{"formula": "V2TiReS8", "sg": "Pmm2", "xc": "HSE06+D3(BJ)", "total magnetic moment per atom [μ_B/atom]": 0.09}
{"formula": "LaAu5", "sg": "P6/mmm", "xc": "DFT (PBEsol)", "ab-plane ρ × λ [10⁻¹⁶ Ω m²]": 25.26, "out-of-plane (c-axis) ρλ product [10⁻¹⁶ Ω m²]": 8.870, "Poisson's ratio (Voigt–Reuss–Hill average)": 0.385, "polycrystalline P-wave velocity [km/s]": 3.402, "polycrystalline shear wave velocity [km/s]": 1.472, "Debye characteristic temperature from elastic data [K]": 181.0}
{"formula": "Ba2CaMoO6", "sg": "C2/m", "xc": "N12", "formation energy from the elements [eV per atom]": -2.66}
{"formula": "RhAgCu2", "sg": "Fm-3m", "xc": "DFT (PBEsol)", "formation energy from the elements [eV per atom]": 0.14}
{"formula": "ordered Ta0.5Nb1.5Se", "sg": "P4mm", "case": "biaxial ε_∥ = +1.5%, (001) plane", "xc": "r²SCAN+D3(BJ)", "remark": "without LO-TO splitting", "top zone-centre optical mode [cm-1]": 258}
{"formula": "ZnTiO3", "sg": "P-1", "xc": "r2SCAN meta-GGA", "unit-cell parameter a [angstrom]": 5.459, "b lattice parameter [angstrom]": 5.493, "c [angstrom]": 5.725, "ρ_calc [g/cm3]": 3.795, "mean nearest-neighbour distance [angstrom]": 1.846, "d_min(O–first shell) [angstrom]": 1.762, "expt.": "ZnTiO3 (R-3): density = 5.12 g/cm³ (298 K)"}
{"formula": "ScCuPb", "sg": "F-43m", "xc": "TM", "electronic DOS in a window of about ±0.2 eV centered on the Fermi energy [states/eV per atom]": 0.182, "mean magnitude of the group velocity on the Fermi surface [10⁵ m/s]": 4.253}
{"formula": "AgCuHfSe3", "sg": "Cmcm", "xc": "PET-OMat-S (machine-learned potential)", "cell volume per atom [Å³ per atom]": 21.2}
{"formula": "BaPdO3", "sg": "P63/mmc", "xc": "DFT (PBEsol)", "effective mass of electrons [m_e]": 0.96}
{"formula": "ZrAu2Al", "sg": "P63/mmc", "xc": "DFT (PBEsol)", "cell volume per atom [Å³ per atom]": 18.1}
{"formula": "MgMoS4", "sg": "P2/c", "xc": "r2SCAN meta-GGA", "electronic DOS in a window of about ±0.4 eV centered on the Fermi energy [states/eV per atom]": 0.195}
{"formula": "Ag4PbSiS6", "sg": "Cm", "xc": "HSE06 hybrid DFT", "harmonic average of the effective mass of holes over crystal directions [m_e]": 0.982, "ΔH_mix relative to Ag2PbS3 (Cmc21) and Ag2SiS3 (Cmc21) [meV/atom]": 1.338}